{"compound": "ordered In0.5Al0.5P", "space_group": "No. 115", "system": "point defect Er_Al, with the pure elements as reservoirs", "method": "rev-vdW-DF2 with HSE06 band edges", "remark": "the guest's 4f shell is frozen; not checked against measurements", "formation energy with Fermi level in mid gap [eV]": -0.13, "most stable charge with Fermi level in mid gap [e]": 0.00}